DFT results

Formula & Symmetry & System & Method & Remark & Result \\
\hline
pyrite-type lead(IV) oxide & - & zinc incorporated on the lead sublattice, substituted fraction x = 1/8 & PBEsol & - & total magnetization of the cell 2.031 μ_B; largest on-site spin moment 0.241 μ_B \\
Ca2SnSe4(010) slab & Pbam & t_film = 17.5 Å & HSE06 & - & calculated direct band gap 1.329 eV \\
LaRu2AlO6 & Pmn21 & Y substituting for La, 1 in 4 & WC & - & DOS near EF (about ±0.4 eV) 0.611 states/eV per atom \\
Ba2LaAu(110) slab & P4mm & t_film = 13.8 Å & BEEF-vdW & - & calculated Eg 0.00 eV \\
LiGaMn2O6 & R3 & - & HISS & - & elastic modulus C13 132.4 GPa; elastic modulus C33 368.5 GPa; elastic modulus C44 144.9 GPa; largest on-site spin moment 2.783 μ_B; VRH Poisson's ratio 0.242 \\
Fe4Co3NiB4 & Amm2 & neutral cobalt vacancy (next to 4 B, 4 Co, 4 Fe and 3 Ni), supercell size: 36 atoms, reference: pure elements & PBEsol & - & formation energy 1.87 eV \\
HfZrVTe2Se4 & P1 & - & r²SCAN+D3(BJ)-ATM & doubtful: it includes the strain energy of another functional's geometry & formation energy -1.11 eV atom⁻¹ \\
Pd2Au2Bi & P4/mbm & (100) surface, 7.2 Å film & r²SCAN+SOC & doubtful: the cells may differ in a second way, such as a distortion that only some of them made, so their differences needn't come from the stated change & vacuum work function 4.12 eV \\
copper(II) oxide & I4/m & aluminum incorporated on the copper sublattice, substituted fraction x = 1/16 & r2SCAN & - & DOS near EF (about ±0.4 eV) 0.553 states/eV per atom \\
CaRuFeP2 & I-4m2 & arsenic incorporated on the phosphorus sublattice, substituted fraction x = 1/10 & PBEsol+DMFT & - & largest paramagnetic-state d-shell local moment at long times 0.209 μ_B; largest instantaneous d-electron local moment 1.696 μ_B \\
Ti3Ir2CuGaAl2 & Amm2 & neutral titanium-on-iridium antisite defect, supercell size: 27 atoms, reference: pure elements & r²SCAN+SOC & - & formation energy 2.73 eV \\
Y5Pt2Ag & Fmmm & iridium incorporated on the platinum sublattice, substituted fraction x = 1/8 & HSE06 & - & DOS near EF (about ±0.4 eV) 0.804 states/eV per atom \\
Sr2TiCrO6 & Fm-3m & neutral titanium vacancy, supercell size: 40 atoms, reference: pure elements & r2SCAN & doubtful: it includes the strain energy of another functional's geometry & formation energy 11.30 eV \\
RhCo2NiAg2 & P1 & - & HSE12s & doubtful: it includes the strain energy of another functional's geometry & enthalpy of mixing ΔH_mix from the Cm end members RhCo3Ag2 and RhNi3Ag2 -4.220 meV/atom \\
Cs2InF5 & P4/mmm & neutral In vacancy, 32-atom cell & r²SCAN+rVV10 & - & total magnetization of the cell 3 μ_B; largest on-site spin moment 0.702 μ_B \\
RhPtPd4 & C2/m & (001) surface, 8.4 Å film & PBEsol & - & vacuum work function 5.36 eV \\
AgCu5(110) slab & P4/mmm & t_film = 7.5 Å & PBEsol & - & surface energy per unit area 1.58 J m-2 \\
TaNi2Al5(100) slab & I4/mmm & t_film = 9.8 Å & SG4 & - & vacuum work function 4.44 eV \\
K2Cd2STe2 & C2/m & neutral tellurium vacancy, calculated in a cell of 28 atoms & HSE06 & - & mean outward displacement of first-shell atoms from the defect site -0.320 Å; largest displacement magnitude among host-lattice atoms 0.517 Å \\
NbPt5Cu2 & C2/m & - & r2SCAN & - & DOS near EF (about ±0.4 eV) 0.584 states/eV per atom \\
La4AuAg2Ga & R-3m & - & PBEsol & - & DOS near EF (about ±0.2 eV) 0.939 states/eV per atom; modulus of rigidity (Hill average) 16.24 GPa; VRH-averaged elastic modulus E 44.82 GPa; elastic modulus C11 89.78 GPa; elastic modulus C12 52.86 GPa; elastic modulus C13 44.86 GPa \\
Ti4Ni2O & Fd-3m & - & HSE06 & - & DOS near EF (about ±0.4 eV) 0.395 states/eV per atom; electron spin polarization in an energy window around EF 25.72 %; largest on-site spin moment 0.559 μ_B \\
SrAu2ZnSn & I-4m2 & - & PET-OMAD-S (machine-learned potential) & - & softest optical mode frequency at q = 0 (negative if unstable) 50.71 cm⁻¹ \\
SrTa4O11 & P6_322 & calcium incorporated on the tantalum sublattice (site 2 of 2), substituted fraction x = 1/8 & MS0 & - & total magnetization of the cell 3.004 μ_B; largest on-site spin moment 0.441 μ_B \\
Nb2Au & Fmmm & - & TPSS & - & DOS near EF (about ±0.4 eV) 0.673 states/eV per atom \\
BaLaAu4 & I-4m2 & - & PBEsol & - & DOS near EF (about ±0.4 eV) 0.517 states/eV per atom \\
LaY2Ag3 & P4/mmm & - & PBEsol & - & DOS near EF (about ±0.4 eV) 0.896 states/eV per atom \\
ordered RuCl2.5I0.5 & Amm2 & platinum incorporated on the ruthenium sublattice, substituted fraction x = 1/8 & PBEsol & - & DOS near EF (about ±0.4 eV) 0.623 states/eV per atom \\
Ca2Rh2Sb(100) slab & C2/c & t_film = 4.8 Å & optPBE-vdW & - & vacuum work function 3.47 eV \\
In4Al3Sb7 & Cm & neutral aluminum vacancy (site 3 of 3), supercell size: 42 atoms, reference: pure elements & SCAN+rVV10 & doubtful: it includes the strain energy of another functional's geometry & formation energy 2.43 eV \\
ZrTa4Nb3N8 & P3m1 & - & MS2 & - & formation energy -1.19 eV atom⁻¹ \\
Cs2SiH6 & P-3m1 & (11-20) surface, 8.6 Å film & HSE06 & - & IP 4.40 eV \\